Computed values

## gas-phase reaction Ru(dmpd)2 + Si(OH)(NH2)3 → Ru(OSi(NH2)3)(dmpd) + Hdmpd, second reactant: a molecular model of a silanol on nitride; surface modeled: silicon nitride; Hdmpd: 2,4-dimethyl-1,3-pentadiene, dmpd: 2,4-dimethylpentadienyl
r2SCAN-D4//ωB97X-D3(BJ) results
remark: not checked against measurements; the new group bends back onto the metal, which a surface may not allow
reaction enthalpy at 298 K: 81.2 kJ/mol

## amorphous HfO2 on monolayer WSe2, O atom (bonded to 1 H at 0.96 Å and 2 Hf at 2.13 to 2.14 Å; 3.3 Å from the defect's centre; 1.5 Å into the amorphous HfO2 from the interface) at interstitial H (charge +1; 1.7 Å into the amorphous HfO2 from the interface) in a stack
HSE06 on HSE06+D3(BJ) geometries results
remark: one small model of the interface; includes a wider rearrangement of the stack
intrinsic-atomic-orbital (IAO) charge of O (ground state): -0.76 e

## bare Ge(100), with buckled dimers (p(2×2)), Cl atom (in Cl3Si; bonded to Si; one of 6 alike) of the adsorbed product of the step Si2Cl6 → SiCl3* + SiCl3* (SiCl3 = trichlorosilyl), coverage 0.78 per nm²
HSE06 ΔSCF on r2SCAN+rVV10 geometries results
remark: its lab check passed, but had no case like this; the product may have lower forms
core-level Cl 2p3/2 binding energy (from the vacuum level of the adsorbate-free surface, calibrated to one measured line): 204.27 eV

## CH₂C(CH₂)NH* → CH₂C(CH₂)N* + H* on Al/Cu-terminated η2-CuAl(001) (axes b < c < a)
rev-vdW-DF2 results
remark: not checked against measurements
reaction energy (each species adsorbed separately): 0.37 eV

## OH-terminated amorphous InGaZnO₄ (6.9 OH nm⁻²), band of the O-H stretch of hydrogen-bonded OH bonded to Al and In (one mode per cell) at the reacting site before the step O-H* + O-AlCl2* → (O)2AlCl* + HCl (earlier: AlCl3 monomer binds at O-H and loses Cl as HCl), 1.2 nm² surface cell
r2SCAN+rVV10 results
remark: not checked against measurements; one small patch, and a learned potential made the glass; other bonds also changed, which the equation doesn't show
infrared intensity (per cell, field normal to the surface): 210 km/mol

## α-aluminium oxide [R3̄c], pair made of a C-for-O substitution and a F-for-O substitution, +1 charge state, S = 1, near-C1 symmetry
DD-PBE0 on HSE06 geometries results
remark: such values missed their lab check; the ground state is unsure; not corrected for spin contamination; values under 150 MHz may be the supercell's
zero-field splitting D (spin-spin part only): 21293 MHz
size of the zero-field splitting E (spin-spin part only): 130 MHz

## amorphous In-Ga-Zn-O (In:Ga:Zn = 4:1:1), Ga atom (neighbours O at 1.82 and 1.83 Å; H at 1.72 Å; nearest metal In at 3.02 Å; 1.72 Å from the defect) with the most spin in its sphere at an O vacancy holding one H (charge 0; as H on metal; the missing O was bonded to 3 In; nearest metals Ga at 2.0 Å, In at 2.3 Å, In at 2.3 Å, In at 2.6 Å and In at 3.7 Å)
DFT-r2SCAN results
remark: not checked against measurements; a learned potential made the glass; the structure isn't a minimum in HSE06; it may ionize in a larger cell; this method's Ga and In couplings were 30 to 70% too small in two measured radicals; the isotropic part lacks core polarization; this form is never the stable one in HSE06
isotropic ⁶⁹Ga hyperfine coupling: 2039 MHz
principal ⁶⁹Ga hyperfine value (smallest in size): 1964 MHz
principal ⁶⁹Ga hyperfine value (middle in size): 1970 MHz
principal ⁶⁹Ga hyperfine value (largest in size): 2183 MHz

## hexagonal lanthanum(III) oxide [P3̄m1], pair made of a Hf-for-La substitution and a Hf-for-La substitution, charge -1, spin 1/2, about C1 symmetry, nucleus: La with 7 O at 2.29 to 2.66 Å, 6.62 Å from the atom with the most spin
PBEsol on HSE06 geometries results
remark: this charge is never the stable one; the cell is far too small for this state
net spin on the atom (in its Voronoi cell): 0.006 electrons

## extra Cl atom at an interstitial site near the amorphous SiO₂/amorphous InGaZnO₄ interface, amorphous InGaZnO₄ layer, 0.1 Å away from interface 2, bonded to 1 oxygen when the charge is +1, and to 1 indium and 1 silicon when it is -1
TASK results
remark: one site in one model; the glass itself may hold the carrier; the same calculation in HSE06 missed its lab check
transition level above valence band of amorphous InGaZnO4 (+1/-1): 0.44 eV

## HfO2 [Pca21], Ti on Hf's site next to interstitial H, charge +2, C1 symmetry, atom: the defect's H, with 1 O, 1 Ti and 1 Hf as neighbours
DFT-r2SCAN results
single-atom (Einstein) wavenumber (stiffest axis, with all other atoms held): 3445 cm-1
single-atom (Einstein) wavenumber (middle axis, with all other atoms held): 955 cm-1
single-atom (Einstein) wavenumber (softest axis, with all other atoms held): 757 cm-1

## H-terminated Si(111) (one H per surface Si atom), etch step (*Si)GeH(OH)2 + H(g) → *Si• + GeH2(OH)2(g) (H• breaking the last Ge-Si back bond, from the Ge side), cell area 1.15 nm²
HSE06-D3(BJ)//r2SCAN+rVV10 results
remark: this method missed its lab check on barriers; for an etchant aimed at that atom, though a free one may go elsewhere; no saddle was found; semilocal DFT tends to lower or remove radicals' barriers
overall barrier (largest rise from any state to a later one, desorption included): 0.31 eV

## GaAlAs₂:Si (P-4m2, [Si] = 6.8×10²⁰ cm⁻³, 3.12% of As sites), neutral dopants arranged periodically in an ordered alloy, fixed undoped r2SCAN cell, without spin-orbit interaction
HSE06 on r2SCAN geometries results
remark: this method missed its lab check
optical effective mass along c (undoped host with as many holes in rigid bands): 0.467 m_e
optical effective mass perpendicular to c (undoped host with as many holes in rigid bands): 0.471 m_e

## surface reaction CH₃CH₂OH_ads → CH₂CH₂OH_ads + H_ads on Mo(110) with 3.6 × 10¹⁴ cm⁻² of preadsorbed PF₃, supercell area of 1.12 nm²
rev-vdW-DF2 results
remark: this method missed its lab check on clean surfaces' barriers
activation barrier from the adsorbed reactant: 0.64 eV
reverse activation barrier from the separately adsorbed products: 1.21 eV
energy of the transition state less that on the clean surface, both relative to the gas: -0.34 eV

## hydroxylated m-ZrO₂(1̄11) slab with 4.5 bridge-bonded OH per nm² of surface, Br atom (bonded to Hf; one of 2 alike) of intact adsorbed HfBr4, 0.75 nm⁻² coverage
r2SCAN on r2SCAN+rVV10 geometries results
remark: a bond of the surface opens
Bader charge of Br (ground state): -0.62 e
Bader charge of Br (with the core hole, counting its charge): 0.10 e
adsorbate's gain of Bader electrons with the core hole (which overstates the charge transfer): 0.20
range of the initial-state Br 3d5/2 shifts over the like atoms (highest less lowest): 0.29 eV

## Si₀.₅Ge₀.₅(100) with OH at each dimer's Si site and H at its Ge site, arranged on alternate sides of the dimer row, band of the antisymmetric Hf-Cl stretch of Cl bonded to Hf (mixed with the motion of the slab's own bonds; 2 modes per cell) at the reacting site after the step O-H* + HfCl4 → O-HfCl3* + HCl, 1.2 nm² surface cell
rev-vdW-DF2 results
remark: not checked against measurements; one random arrangement of the alloy; the product may have lower forms; less sure, as it couples to atoms that were held
infrared intensity (per cell, field normal to the surface): 20 km/mol

## Ga₃AlP₄ (gallium aluminum phosphide) [P4̄3m], Pt-for-Ga substitution, ordered alloy, chemical potentials referenced to the elemental phases
DFT-HSE06 results
remark: a hybrid suits this metal reservoir poorly; not checked against measurements
formation energy with Fermi level at valence band top (charge -3): 6.79 eV

## amorphous Ga-Zn oxide (Ga:Zn = 5:1), Zn atom (bonded to 5 O at 1.92 to 2.22 Å), defect-free, quenched sample 3
HSE06 on r2SCAN geometries results
remark: such values missed their lab check; a learned potential made the glass
quadrupole coupling C_Q of ⁶⁷Zn: -20.6 MHz

## Cu(hfac)(cod) adsorbed on Al/Cu-terminated θ-CuAl2(101), cod: 1,5-cyclooctadiene, hfac: hexafluoroacetylacetonate
rev-vdW-DF2 results
shortest bond from adsorbate Cu to surface Al: 2.46 Å
shortest bond from adsorbate Cu to surface Cu: 2.58 Å
shortest bond from adsorbate O to surface Al: 1.77 Å
shortest bond from adsorbate C to surface Cu: 2.13 Å
shortest bond from adsorbate F to surface Al: 2.29 Å
longest Cu-C bond length within the adsorbate: 2.30 Å

## bulk SiGe (F-43m) in which 1.56% of the germanium sites are occupied by zinc (impurity density 3.7×10²⁰ cm⁻³), neutral dopants arranged periodically in an ordered alloy, fixed undoped r2SCAN cell, without spin-orbit interaction
TASK on r2SCAN geometries results
remark: not checked against measurements
Fermi level below the valence band edge (undoped host with as many holes in jellium): 0.329 eV

## reaction Rh(CH2CHCHCH2)(Cp)* → Rh(cyclo[CCHCHCHCH])(CH2CHCHCH2)* + H* on Rh(211) precovered with 7.9 O per nm², supercell area of 1.78 nm²
harmonic transition-state theory on rev-vdW-DF2 results
remark: this method missed its lab check on clean surfaces' barriers; the surface itself rearranges; the layer rearranges into a higher form than its reference, and a lower one may exist; may be too fast, as any rise to the separated fragments isn't counted
log10 of the forward rate constant in s⁻¹ (200 °C): 4.3
log10 of the forward rate constant in s⁻¹ (300 °C): 5.9
log10 of the forward rate constant in s⁻¹ (400 °C): 7.0
log10 of the reaction probability per collision from the gas (300 °C, if the layer doesn't block it): 0.0

## amorphous In-Ga-Zn-O (In:Ga:Zn = 3:2:1), O atom (bonded to 2 In, 1 Ga and 1 Zn; 2.74 Å from the defect) at interstitial H (charge -1; as a hydroxyl; nearest metals Zn at 2.2 Å, Zn at 2.4 Å, Zn at 2.5 Å, In at 3.0 Å and In at 3.1 Å)
DFT-r2SCAN results
remark: such values missed their lab check; a learned potential made the glass; the structure isn't a minimum in HSE06; it may ionize in a larger cell; metals trap two of the electrons, and in HSE06 such forms are almost never as stable as charge +1
quadrupole coupling C_Q of ¹⁷O: 3.87 MHz
field-gradient asymmetry η: 0.34

## CoAl (cobalt monoaluminide) [Pm3̄m], [001] shear on (110) at fixed hydrostatic p = 4 GPa, other σij relaxed, σ and ε taken with respect to the unsheared state at p
DFT-PBEsol results
true shear stress (at 21% shear strain): 23.5 GPa
true shear stress (at 24.5% shear strain): 24.4 GPa
true shear stress (at 28% shear strain): 24.5 GPa
true shear stress (at 31.5% shear strain): 24.0 GPa
true shear stress (at 35% shear strain): 23.0 GPa

## lanthanum-substituted HfO₂ in the polar oIII phase (Pca2_1, 12.5 cat.% dopant aggregated on neighboring cation sites, compensated by V_O on 3.12% of the O sublattice), stress: 0, cell: Hf₂₈La₄O₆₂, polarization reversal path: lowest found without constraints, formula units switched: 32
DFT-r2SCAN results
remark: not checked against measurements; the polar phase is strongly distorted
switching barrier: 8.7 meV per formula unit

## gas-phase ion-pair formation e⁻ + Pt(CO)3(CNMe) → Pt(CO)3⁺ + CNMe⁻ (as loosely held pieces) + e⁻, CNMe: methyl isocyanide
r2SCAN-D4//ωB97X-D3(BJ) results
remark: not checked against measurements
thermochemical threshold energy at 0 K: 9.82 eV

## wurtzite Al₀.₇₅Sc₀.₂₅N co-doped with 4.17% C and 4.17% O on the anion sublattice, zero stress, one Al₃₆Sc₁₂C₂N₄₄O₂ SQS supercell, best unconstrained minimum-energy path found for switching 48 f.u.
r2SCAN+rVV10 results
volume per cation site (at the transition state): 22.64 Å³
c/a ratio (at the transition state): 1.513
calculated band gap (at the transition state): 2.9 eV

## cubic gallium monoarsenide, pair made of a Se-for-As substitution and a Zn-for-Ga substitution, q = 0
DFT-r2SCAN results
remark: such values missed their lab check, which had only other elements; one k-point can split like atoms by about 0.3 eV
initial-state Ga 2p binding-energy shift from the perfect crystal (mean over 3 atoms 3.2 Å from the defect's centre): 0.37 eV
initial-state Ga 2p binding-energy shift from the perfect crystal (mean over 2 atoms 4.2 Å from the defect's centre): -0.08 eV
initial-state Ga 2p binding-energy shift from the perfect crystal (mean over 3 atoms 5.0 Å from the defect's centre): -0.10 eV

## rutile germanium oxide [P4₂/mnm], pair made of an As-for-Ge substitution and a N-for-O substitution, charge 0, Cs symmetry, local vibrational mode: the only one
HSE06 at r2SCAN's lattice results
remark: its lab check passed, but had no case like this
harmonic wavenumber: 980 cm-1

## single Co adatom on Al(111) with Pd in a quarter of its top layer
DFT-PBEsol results
remark: the same calculation in r2SCAN+rVV10 missed its lab check on metal adatoms; the adatom is metastable, as it's lower once it enters or rearranges the surface; functionals disagree on its spin; the added element's arrangement is assumed
adsorption energy from the free atom (negative if bound): -4.234 eV

## Ir(100) with adsorbed N₂
detailed balance with unit sticking on RPBE//rev-vdW-DF2 results
remark: the same calculation in rev-vdW-DF2 missed its lab check on binding energies
log10 of the desorption rate constant in s⁻¹ (200 °C): 12.9
log10 of the desorption rate constant in s⁻¹ (300 °C): 13.2
log10 of the desorption rate constant in s⁻¹ (400 °C): 13.5

## HfZrO4 [Pc], vacancy of O next to a vacancy of Zr, on the O site with 1 Hf + 2 Zr neighbours at a mean 2.11 Å, net spin 0 μB at charge 0 and 1 μB at charge -1
HISS results
remark: one charge is never the lowest (negative U); one vibration describes it poorly; from an extrapolated curve; such values missed their lab check
Huang Rhys factor (charge 0, from the geometry of charge -1): 41

## TiB₂ (titanium diboride) [P6/mmm], Cd-for-Ti substitution, chemical potentials bounded by the elemental phases or spontaneous vacancy formation, competing compounds not considered
RPBE on r2SCAN geometries results
remark: not checked against measurements; may not be converged with the cell's size
solution energy (Ti-rich, Cd from bulk Cd): 6.69 eV
solution energy (B-rich, Cd from bulk Cd): 3.58 eV

## the reaction SiH3CH3* → CH3* + SiH3* on Si-terminated tetragonal MoSi2(112) precovered with 12.1 O per nm², 1.24 nm² cell
optB88-vdW//rev-vdW-DF2 results
remark: the same calculation in rev-vdW-DF2 missed its lab check on clean surfaces' barriers; the surface itself rearranges; the layer rearranges into a higher form than its reference, and a lower one may exist; the layer has a lower arrangement that the search missed; may include a further rebuilding of the surface; only an estimate, as no saddle converged
reverse activation barrier from the separately adsorbed products: 1.87 eV